Computed values

TaGeSe2 in P-6m2; PET-MAD-S 1.6 (machine-learned potential); ΔHf -0.5 eV/atom
SrIr2As2 in I4/mmm; PET-OMAD-S (machine-learned potential); ΔHf -0.6 eV/atom
CsInO2 in R-3m; PBEsol+D3; ΔHf -1.8 eV/atom
Nb2MoAl in Ama2; DFT (r2SCAN); ΔHf -0.2 eV/atom
Pb2HfTiO6 in R3; DFT (LDA) (remark: doubtful: it includes the strain energy of another functional's geometry); ΔHf -2.7 eV/atom
Ca2Rh3Co in R-3m; r2SCAN+rVV10; ΔHf -0.3 eV/atom
RuPdNi2Si2 in P4mm; MACE-MPA-0 (machine-learned potential); ΔHf -0.5 eV/atom
MgSc2B6 in P6/mmm; DFT (r2SCAN); ΔHf -0.7 eV/atom
YGaAl2 in P4/mmm; MACE-MPA-0 (machine-learned potential); ΔHf -0.5 eV/atom
ZnO (zinc monoxide) in P63/m; SCAN (remark: doubtful: it includes the strain energy of another functional's geometry); ΔHf -1.5 eV/atom [measured: ZnO (zincite, P63mc): formation enthalpy -348.3 kJ/mol (298 K)]
Ga4AlN5 in R3m; DFT (PBEsol); ΔHf -0.8 eV/atom
YAgCuIn in F-43m; DFT (r2SCAN); ΔHf -0.4 eV/atom